H-covered Si(100)-p(2×1) with all dimers doubly occupied (one H per dimer Si), surface Si atom (bonded to 3 Si, and to Zr of the adsorbate; 0.2 Å above the adsorbate-free surface's top heavy atom) beside the adsorbed product of the step Si-H* + Zr(NMe2)4 → Si-Zr(NMe2)3* + HNMe2, coverage 0.85 per nm² by r2SCAN on r2SCAN+rVV10 geometries (remark: the product may have lower forms) -> Bader charge of Si (ground state) -0.22 e, Bader charge of Si (with the core hole, counting its charge) -1.36 e
bare NiAl(110), F atom (bonded to W, and to Al of the surface; F-W 2.07 Å, F-surface Al 1.86 Å; one of 2 alike) of intact adsorbed WF6, coverage 1.08 per nm² by PBEsol ΔSCF on r2SCAN+rVV10 geometries (remark: its lab check passed, but had no case like this; partly dissociated, with a bond stretched by over 18%; may be in another magnetic state; at best metastable, as a reacted form is lower) -> core-level F 1s binding energy (from the Fermi level, calibrated to one measured line) 685.25 eV
reaction C2H4* → 2 CH2* on N-terminated ε-TaN(10-11) by harmonic transition-state theory on r2SCAN+rVV10//rev-vdW-DF2 (remark: the same calculation in rev-vdW-DF2 missed its lab check on barriers) -> log10 of the forward rate constant in s⁻¹ (200 °C) -4.0, log10 of the forward rate constant in s⁻¹ (300 °C) -1.1, log10 of the forward rate constant in s⁻¹ (400 °C) 1.0, log10 of the backward rate constant in s⁻¹ (300 °C, per site at unit coverages) -4.4, log10 of the reaction probability per collision from the gas (300 °C) 0.0
Ir on Mo(110) in pseudomorphic registry by r2SCAN+rVV10 (remark: this method missed its lab check on wetting) -> energy per atom to add monolayer 1 from the unstrained bulk metal (negative if it wets) -0.39 eV, energy per atom to add monolayer 2 from the unstrained bulk metal 0.59 eV, energy per atom to add monolayer 3 from the unstrained bulk metal 0.28 eV, change in surface energy from the first monolayer, against the bulk metal -0.89 J/m², binding energy per atom of the first monolayer against free atoms (positive if bound) 7.97 eV, energy per atom to bury the first monolayer under the substrate's top layer 0.42 eV
zinc blende AlN with Y on 25% of the cation sites, stress-free, one quasi-random Al36Y12N48 cell by r2SCAN (remark: not checked against measurements) -> energy relative to the wurtzite phase 117.0 meV per formula unit
amorphous Ta2O5 with 4.7 OH per nm², reaction C2H5O* → C2H4 + O* + H* at a full inhibitor layer of ethanol (bound by EtOH + OH* → C2H5O* + H2O; 4.7 per nm²), 1.27 nm² cell by r2SCAN+rVV10 (remark: this method missed its lab check on layers' densities and losses; one patch of a glass that a learned potential made; the slab has a lower form) -> activation barrier 2.05 eV, reaction energy (to the adsorbed products) 1.43 eV, reaction energy (to the separated products) 1.80 eV, desorption energy of the gaseous product 0.37 eV
α-cristobalite SiO2(101) with 4.9 single silanols per nm², reaction O-InMe2* + NH3 → O-InMe(NH2)* + CH4 (co-reactant's ligand exchange; following O-H* + InMe3 → O-InMe2* + CH4; the grafted In is bonded to one O and one OH of the surface), 1.63 nm² cell by transition-state theory on rev-vdW-DF2//r2SCAN+rVV10 (remark: r2SCAN+rVV10 missed its lab check on barriers) -> log10 of the rate of crossing the barrier in s⁻¹ (from the gas at 1 Torr, per free site, 100 °C) -2.0, log10 of the rate of crossing the barrier in s⁻¹ (from the gas at 1 Torr, per free site, 200 °C) -1.1, log10 of the rate of crossing the barrier in s⁻¹ (from the gas at 1 Torr, per free site, 300 °C) -0.5, log10 of the rate of crossing the barrier in s⁻¹ (from the gas at 1 Torr, per free site, 400 °C) -0.1, log10 of the rate constant of crossing the barrier in s⁻¹ (from the adsorbed state, 100 °C) -1.7, log10 of the rate constant of crossing the barrier in s⁻¹ (from the adsorbed state, 200 °C) 1.1
monoclinic HfO2 (P21/c), vacancy of O next to a vacancy of O, in its lowest form at each charge by r2SCAN (remark: the pair may not be bound; the supercell may bias an open shell's anisotropy; not checked against measurements) -> lowest principal value of the elastic dipole (positive if it expands the crystal) (charge +3, Fermi level at the valence band top) -7.2 eV, middle principal value of the elastic dipole (positive if it expands the crystal) (charge +3, Fermi level at the valence band top) 3.6 eV, highest principal value of the elastic dipole (positive if it expands the crystal) (charge +3, Fermi level at the valence band top) 5.7 eV
wurtzite AlN with Sc on 16.7% of the cation sites, (0001) film at +1% biaxial strain, one quasi-random Al40Sc8N48 cell, uniform polarization reversal through the layered hexagonal structure by PBEsol (remark: the same calculation in r2SCAN+rVV10 missed its lab check; real films switch at far lower fields) -> intrinsic coercive field from the path's steepest slope (forward) 22.8 MV/cm, intrinsic coercive field from the path's steepest slope (backward) 22.8 MV/cm
wurtzite AlN alloyed with Ca and V at 33.3% and 16.7% of the cation sites, respectively, stress-free, one quasi-random Al24Ca16V8N48 cell by PBEsol (remark: the same calculation in r2SCAN+rVV10 missed its lab check) -> optical permittivity perpendicular to c 6.50, optical permittivity along c 6.64
wurtzite-structure Ga0.75Sc0.25N with 12.5% of its cation sites occupied by La, stress-free, one quasi-random Ga30Sc12La6N48 cell by r2SCAN+rVV10 -> mean Bader charge of Ga 1.61 e, mean Bader charge of La 1.84 e, mean Bader charge of Sc 1.89 e, mean Bader charge of N -1.71 e
the gas-phase reaction cyclo[CH(CH2CH3)CH2CH2CH2CH2CH2] → cyclo[C(CHCH3)CH2CH2CH2CH2CH2] + H2 by r2SCAN-D4//PBE0-D3(BJ) (remark: not checked against measurements) -> reaction enthalpy at 298 K 115.4 kJ/mol
gaseous InCl3, name: indium trichloride by ωB97M-V//ωB97X-D3(BJ) -> Cl 3p share of the orbital emptied by vertical ionization 99 %, root-mean-square radius of the orbital emptied by vertical ionization 1.8 Å
Ru(0001) precovered with 1/4 ML O in hcp hollow sites (2×2) after adsorption of 4.0 F atoms per nm², removal of one surface atom as RuF(g), 1.01 nm² cell by r2SCAN+rVV10 (remark: not checked against measurements; an upper bound) -> removal energy (at the easiest site found, with any ligands taken from the surface) 7.44 eV
N on O's site in amorphous In-Ga-Zn oxide (In:Ga:Zn = 2:1:1), at an O site originally bonded to In at 2.02 Å, In at 2.06 Å, In at 2.12 Å, Fermi level at the conduction band minimum, against ½N2 and ½O2 by r2SCAN (remark: a learned potential made the glass; not checked against measurements, and a related check on crystals missed; one site in one model) -> formation energy (charge +1) 5.05 eV, formation energy (charge -1) 4.46 eV
initially bare α-Al2O3(0001), after adsorbing 10.2 HBr per nm², 1.37 nm² cell by rev-vdW-DF2//r2SCAN+rVV10 (remark: a rebuilt layer, which a real surface needn't reach) -> shift of the vacuum level from the unmodified surface (against the potential deep in the slab) 2.50 eV